DFT results

| crystal | case | method | remark | energy relative to the polar orthorhombic Pca2_1 film [meV per formula unit] |
|---|---|---|---|---|
| tetragonal P42/nmc Hf0.5Zr0.5O2 with Ba substituting 3.12% of the cation sites and charge-compensating vacancies on 1.56% of the O sites | coherent with the (001) plane of the polar phase at -3% biaxial strain, in its own most stable orientation, one SQS supercell (Zr16Hf15BaO63) | r²SCAN+rVV10 | this method missed its lab check; the tetragonal cell is distorted, and is tetragonal only on average | 20.5 |
| Y-doped monoclinic HfO2 (P21/c) with Y on 6.25% of cation sites and charge-compensating vacancies on 1.56% of O sites | coherent with the (111) plane of the polar phase at +1% biaxial strain, in its own most stable orientation, one SQS supercell (Hf30Y2O63) | HSE06 on r²SCAN+rVV10 geometries | not checked against measurements | 44.5 |
| HfO2 (polar orthorhombic Pca2₁) doped with Gd on 12.5% of the cation sublattice and charge-balanced by vacancies on 3.12% of O sites | coherent with the (111) plane of the polar phase at -2% biaxial strain, in its own most stable orientation, one SQS supercell (Hf28Gd4O62) | PBEsol | not checked against measurements | -0.2 |
| polar orthorhombic (Pca21) HfO2 with Sc on 6.25% of the cation sites and compensating vacancies on 1.56% of the O sites | clamped to the polar phase's (111) plane at -1% biaxial strain, in its own lowest orientation, one quasi-random Hf30Sc2O63 cell | r2SCAN | not checked against measurements | -0.7 |
| Hf0.5Zr0.5O2 (polar orthorhombic Pca2₁) doped with Be on 3.12% of the cation sublattice and charge-balanced by vacancies on 1.56% of O sites | coherent with the (001) plane of the polar phase at 0% biaxial strain, in its own most stable orientation, one SQS supercell (Zr16Hf15BeO63) | LDA | not checked against measurements | 0.0 |
| ZrO2 (polar orthorhombic Pca2₁) doped with Er on 6.25% of the cation sublattice and charge-balanced by vacancies on 1.56% of O sites | coherent with the (111) plane of the polar phase at +2% biaxial strain, in its own most stable orientation, one SQS supercell (Zr30Er2O63) | LDA | not checked against measurements | 0.0 |
| HfO2 (polar orthorhombic Pca2₁) doped with Gd on 6.25% of the cation sublattice and charge-balanced by vacancies on 1.56% of O sites | coherent with the (001) plane of the polar phase at -2% biaxial strain, in its own most stable orientation, one SQS supercell (Hf30Gd2O63) | PBEsol | not checked against measurements | -23.3 |
| antipolar orthorhombic (Pbca) ZrO2 doped with 6.25 cat.% La, charge-compensated by oxygen vacancies on 1.56% of the O sites | coherent with the (001) plane of the polar phase at +3% biaxial strain, in its own most stable orientation, one SQS supercell (Zr30La2O63) | PBEsol | not checked against measurements | -15.7 |
| tetragonal (P42/nmc) HfO2 doped with 6.25 at.% Ti (cation basis) | coherent with the (001) plane of the polar phase at 0% biaxial strain, in its own most stable orientation, one SQS supercell (Hf30Ti2O64) | HSE06 on r²SCAN+rVV10 geometries | the same calculation in r2SCAN+rVV10 missed its lab check; the tetragonal cell is distorted, and is tetragonal only on average | 48.4 |
| Ga-doped monoclinic ZrO2 (P21/c) with Ga on 6.25% of cation sites and charge-compensating vacancies on 1.56% of O sites | coherent with the (001) plane of the polar phase at +2% biaxial strain, in its own most stable orientation, one SQS supercell (Zr30Ga2O63) | r²SCAN+rVV10 | not checked against measurements | -57.6 |
| ZrO2 (polar orthorhombic Pca2₁) doped with Lu on 6.25% of the cation sublattice and charge-balanced by vacancies on 1.56% of O sites | coherent with the (111) plane of the polar phase at +2% biaxial strain, in its own most stable orientation, one SQS supercell (Zr30Lu2O63) | LDA | not checked against measurements | 0.0 |
| Sr-doped monoclinic ZrO2 (P21/c) with Sr on 6.25% of cation sites and charge-compensating vacancies on 3.12% of O sites | coherent with the (001) plane of the polar phase at -2% biaxial strain, in its own most stable orientation, one SQS supercell (Zr30Sr2O62) | r2SCAN | not checked against measurements | -0.1 |